Compound & Space group & System & Theory & Remark & Result \\
\hline
single O vacancy in the near-interface region of an amorphous Al$_{2}$O$_{3}$/($\bar{2}$01)-oriented β-Ga$_{2}$O$_{3}$ structure & - & 3.1 Å into the β-Ga2O3 from interface 2, total charge +1, reaction: H in the O vacancy → the vacancy + H on a nearby anion & r2SCAN + transition-state theory with a kT/h prefactor & one path at one site in one model; not checked against measurements & log10 of the zero-point-corrected forward rate per second (at 125 °C) -14.5; log10 of the zero-point-corrected forward rate per second (at 400 °C) -3.0; log10 of the zero-point-corrected reverse rate per second (at 125 °C) 1.2; log10 of the zero-point-corrected reverse rate per second (at 400 °C) 6.2 \\
missing O atom with N added, near the boundary of amorphous Al$_{2}$O$_{3}$ on amorphous InGaZnO$_{4}$ & - & 6.4 Å into the amorphous InGaZnO4 from interface 1 & HISS & one site in one model; the passivant doesn't stay bonded at the defect; includes a wider rearrangement of the stack; an unsure charge correction; its depth differs with its charge; the same calculation in HSE06 missed its lab check & transition level above valence band of amorphous InGaZnO4 (+5/+3) 1.75 eV \\
cation-codoped polar orthorhombic ZrO$_{2}$ containing Mg (6.25% of cation sites) and W (6.25% of cation sites) & - & stress-free, one quasi-random Zr28Mg2W2O64 cell, uniform polarization reversal with oxygen crossing the cation planes, through Pbcm & LDA & the same calculation in r2SCAN+rVV10 missed its lab check; real films switch at far lower fields & intrinsic coercive field from the path's steepest slope (forward) 14.4 MV/cm; intrinsic coercive field from the path's steepest slope (backward) 13.7 MV/cm \\
wurtzite BeO & P6$_{3}$mc, no. 186 & B–B complex (BBe–BBe), charge -2, C1 symmetry, local vibrational mode: the 2nd highest of 2 & r2SCAN & its lab check passed, but had no case like this & harmonic wavenumber 1205 cm-1; harmonic wavenumber (¹⁰B in place of ¹¹B at both of the defect's B) 1235 cm-1; harmonic wavenumber (¹⁸O in place of ¹⁶O at an O 1.39 Å from the defect's B) 1187 cm-1 \\
non-crystalline In–Ga–Zn oxide with [In]:[Ga]:[Zn] = 2:3:1 & - & Ga atom (bonded to 4 O at 1.81 to 1.92 Å) (the higher in coupling of 2 such), defect-free, quenched sample 8 & r2SCAN with semicore states & such values missed their lab check; a learned potential made the glass & quadrupole coupling C_Q of ⁷¹Ga 36.6 MHz \\
gaseous SiCp & - & name: (cyclopentadienyl)silicon & binary-encounter-Bethe (BEB) theory on G0W0 levels//ωB97X-D3(BJ) & this method missed its lab check & peak total electron-impact ionization cross section 16.4 Å² \\
bare Pt(111) substrate & - & ordered monolayer of the phosphonic acid C6H7O3P (R-PO(OH)2 → RPO3H* + ½ H2, R = phenyl), 3.75 molecules per nm², 1 per cell & optB88-vdW on rev-vdW-DF2 geometries & this kind of calculation missed its lab check; such changes were mostly too negative; noisy by about 0.05 eV & change in work function on coating -1.91 eV \\
gaseous Ru(CH3C(O)CHC(CH2)O)(acac)2 & - & acac: acetylacetonate & r2SCAN-D4//ωB97X-D3(BJ) & the singlet is spin-contaminated, so the true gap may be twice this & energy of the singlet relative to the triplet 8.4 kJ/mol \\